Computed values

InAl3P2As2 (space group No. 160) was studied in DSH, where its calculated width of the largest electronic gap close to EF equals 2.197 eV and its calculated HOMO-LUMO gap equals 2.197 eV.